DFT results

Compound & Case & Method & Remark & Result \\
\hline
the reaction N2H4* → 2 NH2* on Ir(111) precovered with 3.1 acac per nm² & 1.61 nm² cell, acac: acetylacetonate & harmonic transition-state theory on r2SCAN+rVV10//rev-vdW-DF2 & the same calculation in rev-vdW-DF2 missed its lab check on clean surfaces' barriers; the layer rearranges into a higher form than its reference, and a lower one may exist; the layer has a lower arrangement that the search missed; the search may have missed a lower arrangement of the layer & log10 k$_{fwd}$ (s⁻¹) at 200 °C 7.8; log10 k$_{fwd}$ (s⁻¹) at 300 °C 8.8; log10 k$_{fwd}$ (s⁻¹) at 400 °C 9.5 \\
reaction MoH2Cp2* → MoH2(cyclo[CCHCHCHCH])(Cp)* + H* on Mo(110) precovered with 4.6 H per nm² & 1.75 nm² cell & harmonic transition-state theory on optB88-vdW//rev-vdW-DF2 & the same calculation in rev-vdW-DF2 missed its lab check on clean surfaces' barriers; an adsorbate's ring lies on the surface, and has nearly left its metal; may be too fast, as any rise to the separated fragments isn't counted & log10 k$_{fwd}$ (s⁻¹) at 200 °C 4.1; log10 k$_{fwd}$ (s⁻¹) at 300 °C 5.7; log10 k$_{fwd}$ (s⁻¹) at 400 °C 6.8 \\
reaction Al(N(CH3)2)I* → Al(N(CH3)2)* + I* on Al/Cu-terminated η2-CuAl(001) (axes b < c < a) & - & harmonic transition-state theory on rev-vdW-DF2 & this method missed its lab check on barriers & log10 k$_{fwd}$ (s⁻¹) at 200 °C 8.4; log10 k$_{fwd}$ (s⁻¹) at 300 °C 9.1; log10 k$_{fwd}$ (s⁻¹) at 400 °C 9.6; common logarithm of the rate constant of the back reaction in s⁻¹ per site, at 300 °C and unit coverages 9.7 \\
the reaction SiH3N(CH3)2* → SiH2N(CH3)2* + H* on Ni/Si-terminated NiSi(010) (axes b < a < c) & - & harmonic transition-state theory on RPBE//rev-vdW-DF2 & - & log10 k$_{fwd}$ (s⁻¹) at 200 °C 12.6; log10 k$_{fwd}$ (s⁻¹) at 300 °C 12.7; log10 k$_{fwd}$ (s⁻¹) at 400 °C 12.8; common logarithm of the rate constant of the back reaction in s⁻¹ per site, at 300 °C and unit coverages 6.6; log10 of the reaction probability per incident gas molecule at 300 °C -3.0 \\
reaction Ru(acac)2(CO)2* → Ru(acac)(CO)2* + acac* on Ru(10-15) precovered with 1.2 acac per nm² & 1.69 nm² cell, acac: acetylacetonate & harmonic transition-state theory on r2SCAN+rVV10//rev-vdW-DF2 & the same calculation in rev-vdW-DF2 missed its lab check on clean surfaces' barriers; DFT didn't follow the whole path; may be too fast, as any rise to the separated fragments isn't counted & log10 k$_{fwd}$ (s⁻¹) at 200 °C 6.7; log10 k$_{fwd}$ (s⁻¹) at 300 °C 8.0; log10 k$_{fwd}$ (s⁻¹) at 400 °C 9.0; decadic logarithm of the reactive sticking coefficient at 300 °C in the absence of blocking by the layer 0.0 \\
H loss from Si$_3$H$_8$* to give SiH$_3$SiHSiH$_3$* and H* on the Si-terminated (10$\bar{1}$2) facet of NbSi$_2$ already carrying 6.5 Br adatoms per nm² & 1.53 nm² cell & harmonic transition-state theory on optB88-vdW//rev-vdW-DF2 & the same calculation in rev-vdW-DF2 missed its lab check on clean surfaces' barriers; the surface itself rearranges; an adsorbed state may be short-lived; the layer rearranges into a higher form than its reference, and a lower one may exist; the barrier may be far too high, as the top wasn't joined to the reactant; getting through the layer probably has a higher barrier; no saddle, as the path falls straight to the products & log10 k$_{fwd}$ (s⁻¹) at 200 °C -2.4; log10 k$_{fwd}$ (s⁻¹) at 300 °C -0.2; log10 k$_{fwd}$ (s⁻¹) at 400 °C 1.4 \\
reaction Al(N(CH3)2)(acac)* → Al(acac)* + N(CH3)2* on Al-terminated NiAl(100) & acac: acetylacetonate & harmonic transition-state theory on optB88-vdW//rev-vdW-DF2 & the same calculation in rev-vdW-DF2 missed its lab check on barriers & log10 k$_{fwd}$ (s⁻¹) at 200 °C 2.8; log10 k$_{fwd}$ (s⁻¹) at 300 °C 4.5; log10 k$_{fwd}$ (s⁻¹) at 400 °C 5.7; common logarithm of the rate constant of the back reaction in s⁻¹ per site, at 300 °C and unit coverages 8.2 \\
CH$_3$CH(CH$_2$)CH$_3$* → CH$_3$C(CH$_2$)CH$_3$* + H* step on a θ-CuAl$_2$(101) slab with mixed Al/Cu termination & - & harmonic transition-state theory on RPBE//rev-vdW-DF2 & - & log10 k$_{fwd}$ (s⁻¹) at 200 °C 1.5; log10 k$_{fwd}$ (s⁻¹) at 300 °C 3.4; log10 k$_{fwd}$ (s⁻¹) at 400 °C 4.8; common logarithm of the rate constant of the back reaction in s⁻¹ per site, at 300 °C and unit coverages 6.4 \\
reaction H2* → 2 H* on Si-terminated tetragonal WSi2(112) precovered with 14.5 Si per nm² & 1.24 nm² cell & harmonic transition-state theory on rev-vdW-DF2 & this method missed its lab check on clean surfaces' barriers; the surface itself rearranges; the layer rearranges into a lower form than its reference; an adsorbed state may be short-lived; the search may have missed a lower arrangement of the layer & log10 k$_{fwd}$ (s⁻¹) at 200 °C 4.2; log10 k$_{fwd}$ (s⁻¹) at 300 °C 5.0; log10 k$_{fwd}$ (s⁻¹) at 400 °C 5.6 \\
TiCl$_4$* + H* → TiCl$_3$* + HCl* step on Si-terminated TiSi$_2$(111) in the C54 structure at 17.6 nm⁻² H precoverage & 1.36 nm² cell & harmonic transition-state theory on r2SCAN+rVV10//rev-vdW-DF2 & the same calculation in rev-vdW-DF2 missed its lab check on clean surfaces' barriers; the surface itself rearranges; the layer has a lower arrangement that the search missed; the barrier may be too high, as the path starts above the reactants' lowest state; the layer rearranges into a higher form than its reference, and a lower one may exist; the search may have missed a lower arrangement of the layer; may include a further rebuilding of the surface; may be too fast, as any rise to the separated fragments isn't counted & log10 k$_{fwd}$ (s⁻¹ per site, unit coverages) at 200 °C -8.8; log10 k$_{fwd}$ (s⁻¹ per site, unit coverages) at 300 °C -4.9; log10 k$_{fwd}$ (s⁻¹ per site, unit coverages) at 400 °C -2.2 \\
elementary step Hf(HF)NF3* → HfNF3* + HF* on HfN(100) with mixed Hf/N termination & - & harmonic transition-state theory on rev-vdW-DF2 & this method missed its lab check on barriers; freeing the products takes more than this barrier; a reactant or product has no intact minimum & log10 k$_{fwd}$ (s⁻¹) at 200 °C 7.9; log10 k$_{fwd}$ (s⁻¹) at 300 °C 8.8; log10 k$_{fwd}$ (s⁻¹) at 400 °C 9.4 \\
reaction Rh(cod)(Cp)* → Rh(cyclo[CCH2CH2CHCHCH2CH2CH])(Cp)* + H* on Rh(211) precovered with 1.1 (Cp) per nm² & 1.78 nm² cell, cod: 1,5-cyclooctadiene & harmonic transition-state theory on optB88-vdW//rev-vdW-DF2 & the same calculation in rev-vdW-DF2 missed its lab check on clean surfaces' barriers; an adsorbate's ring lies on the surface, and has nearly left its metal; may be too fast, as any rise to the separated fragments isn't counted & log10 k$_{fwd}$ (s⁻¹) at 200 °C 5.0; log10 k$_{fwd}$ (s⁻¹) at 300 °C 6.4; log10 k$_{fwd}$ (s⁻¹) at 400 °C 7.4 \\
formation of Mo(HCl)(NH$_2$)Cl$_4$* from Mo(NH$_3$)Cl$_5$* on the Mo/N-terminated (001) surface of β-Mo$_2$N & - & harmonic transition-state theory on r2SCAN+rVV10//rev-vdW-DF2 & the same calculation in rev-vdW-DF2 missed its lab check on barriers; may include the slab's own magnetism; only an estimate, as no saddle converged & log10 k$_{fwd}$ (s⁻¹) at 200 °C -1.4; log10 k$_{fwd}$ (s⁻¹) at 300 °C 1.0; log10 k$_{fwd}$ (s⁻¹) at 400 °C 2.8; log10 of the reverse rate constant in s⁻¹ at 300 °C 10.6 \\
surface decomposition of SiClI$_2$* to SiClI* + I* on the Si termination of Mo$_5$Si$_3$(110) & - & harmonic transition-state theory on optB88-vdW//rev-vdW-DF2 & the same calculation in rev-vdW-DF2 missed its lab check on barriers; further bonds break past the saddle & log10 k$_{fwd}$ (s⁻¹) at 200 °C 11.1; log10 k$_{fwd}$ (s⁻¹) at 300 °C 11.4; log10 k$_{fwd}$ (s⁻¹) at 400 °C 11.6; common logarithm of the rate constant of the back reaction in s⁻¹ per site, at 300 °C and unit coverages 2.3 \\
C$_2$H$_5$* → CH$_3$* + CH$_2$* on the Mo/Si-terminated tetragonal MoSi$_2$(110) surface & - & harmonic transition-state theory on RPBE//rev-vdW-DF2 & - & log10 k$_{fwd}$ (s⁻¹) at 200 °C -3.3; log10 k$_{fwd}$ (s⁻¹) at 300 °C -0.4; log10 k$_{fwd}$ (s⁻¹) at 400 °C 1.6; common logarithm of the rate constant of the back reaction in s⁻¹ per site, at 300 °C and unit coverages 0.6 \\
the reaction Pt(C2H4)F5* → PtF5* + C2H4* on Pt(111) & - & harmonic transition-state theory on RPBE//rev-vdW-DF2 & - & log10 k$_{fwd}$ (s⁻¹) at 200 °C 1.1; log10 k$_{fwd}$ (s⁻¹) at 300 °C 3.6; log10 k$_{fwd}$ (s⁻¹) at 400 °C 5.3; common logarithm of the rate constant of the back reaction in s⁻¹ per site, at 300 °C and unit coverages 3.9 \\